[CCSD(T)//ωB97X-D3(BJ)] the gas-phase dissociative ionization e⁻ + VO(OiPr) → VO + OiPr⁺ (rearranged) + 2 e⁻ (remark: not checked against measurements; some of this molecule's thresholds have a large triples correction): thermochemical threshold energy at 0 K = 9.88 eV